Simulation summary

r²SCAN run on ThCr2Si2-type LaPd2As2, (001) surface plane, terminated by a half-occupied layer of La, with As beneath finished: vertical relaxation of surface lanthanum (negative towards the centre of the slab) = -0.43 Å
r²SCAN run on monoclinic La2Ti2O7, (10-1) surface plane, O-terminated, with O beneath finished: vertical relaxation of surface oxygen (negative towards the centre of the slab) = -0.05 Å
r²SCAN run on MgIr4ZnGa2 (space group P4/mmm), (101) surface, ending in half a plane of MgZn over 2 Ir finished: vertical relaxation of surface zinc (negative towards the centre of the slab) = -0.09 Å, vertical relaxation of surface magnesium (negative towards the centre of the slab) = 0.04 Å
r²SCAN run on MgAg2In (space group #225), (111) surface plane, terminated by a half-occupied layer of In, with Ag beneath finished: vertical relaxation of surface indium (negative towards the centre of the slab) = -0.12 Å
r²SCAN run on Zn2BeO3 (space group Imm2), (100) surface, ending in Zn2BeO3 over Zn2BeO3 finished: vertical relaxation of surface beryllium (negative towards the centre of the slab) = -0.38 Å, vertical relaxation of surface zinc (negative towards the centre of the slab) = -0.14 Å
r²SCAN run on Mg2ZnS3 (space group #9), (010) surface plane, MgZnS2-terminated, with Mg2S2 beneath finished: vertical relaxation of surface sulfur (negative towards the centre of the slab) = 0.08 Å, vertical relaxation of surface magnesium (negative towards the centre of the slab) = -0.31 Å, vertical relaxation of surface zinc (negative towards the centre of the slab) = -0.45 Å
r²SCAN run on ScGeO (space group P4/nmm), (100) surface, ending in ScGeO over ScGeO finished: vertical relaxation of surface scandium (negative towards the centre of the slab) = -0.13 Å, vertical relaxation of surface germanium (negative towards the centre of the slab) = -0.13 Å, vertical relaxation of surface oxygen (negative towards the centre of the slab) = 0.03 Å
r²SCAN run on hexagonal GdInO3, (11-20) surface plane, O-terminated, with 2 O, 3 In, 2 O, O and Gd6O6 beneath finished: vertical relaxation of surface oxygen (negative towards the centre of the slab) = -0.05 Å
r²SCAN run on ZnPtF6 (space group #148), (01-12) surface plane, terminated by a half-occupied layer of F, with 2 F and ZnPt beneath finished: vertical relaxation of surface fluorine (negative towards the centre of the slab) = 0.06 Å
r2SCAN+rVV10 run on monoclinic As2Se3, (021) surface plane, terminated by 2 Se, with As beneath finished: vertical relaxation of surface selenium (negative towards the centre of the slab) = -0.01 Å
r²SCAN run on B2 FeRh (space group Pm-3m), (110) surface, ending in FeRh over FeRh finished: vertical relaxation of surface iron (negative towards the centre of the slab) = 0.07 Å, vertical relaxation of surface rhodium (negative towards the centre of the slab) = -0.12 Å
r²SCAN run on Pd4S (space group #114), (001) surface plane, terminated by a half-occupied layer of S, with 2 Pd beneath finished: vertical relaxation of surface sulfur (negative towards the centre of the slab) = -0.15 Å
r²SCAN run on Ba2MgC6O6N6 (space group #148), (0001) surface plane, Ba-terminated, with C3O3N3 beneath finished: vertical relaxation of surface barium (negative towards the centre of the slab) = -0.42 Å
r²SCAN run on B2 RuAl (space group Pm-3m), (111) surface, ending in half a plane of Ru over Al finished: vertical relaxation of surface ruthenium (negative towards the centre of the slab) = -0.45 Å
r²SCAN run on AgInTiS3 (space group #63), (011) surface plane, S-terminated, with S and In beneath finished: vertical relaxation of surface sulfur (negative towards the centre of the slab) = 0.06 Å
r²SCAN run on Hf4NbC4 (space group I4/m), (101) surface, ending in Hf over C, Hf and C finished: vertical relaxation of surface hafnium (negative towards the centre of the slab) = -0.15 Å
r²SCAN run on Cu2C3S3 (space group P-1), (111) surface, ending in Cu over Cu2C6S6 finished: vertical relaxation of surface copper (negative towards the centre of the slab) = -0.67 Å
r²SCAN run on Gd2CoGe2 (space group #12), (100) surface plane, terminated by a half-occupied layer of Gd2Ge2, with Ge beneath finished: vertical relaxation of surface gadolinium (negative towards the centre of the slab) = -0.12 Å, vertical relaxation of surface germanium (negative towards the centre of the slab) = -0.20 Å
r²SCAN run on SrLa2IrO6 (space group #14), (10-1) surface plane, O-terminated, with O and O beneath finished: vertical relaxation of surface oxygen (negative towards the centre of the slab) = -0.29 Å
r²SCAN run on CaLa3O4Se3 (space group #38), (100) surface plane, terminated by a half-occupied layer of LaOSe, with LaO beneath finished: vertical relaxation of surface oxygen (negative towards the centre of the slab) = -0.07 Å, vertical relaxation of surface lanthanum (negative towards the centre of the slab) = -0.24 Å, vertical relaxation of surface selenium (negative towards the centre of the slab) = 0.10 Å
r²SCAN run on DyZn2 (space group #74), (101) surface plane, terminated by 2 Zn, with Dy beneath finished: vertical relaxation of surface zinc (negative towards the centre of the slab) = -0.04 Å
r²SCAN run on Ca2CrN3 (space group P-1), (001) surface, ending in N over Ca finished: vertical relaxation of surface nitrogen (negative towards the centre of the slab) = -0.08 Å
r²SCAN run on TbRh2B2C (space group #139), (112) surface plane, B-terminated, with TbRh2C beneath finished: vertical relaxation of surface boron (negative towards the centre of the slab) = -0.38 Å
r²SCAN run on YbC2 (space group #139), (110) surface plane, YbC2-terminated, with YbC2 beneath finished: vertical relaxation of surface carbon (negative towards the centre of the slab) = 0.07 Å, vertical relaxation of surface ytterbium (negative towards the centre of the slab) = -0.11 Å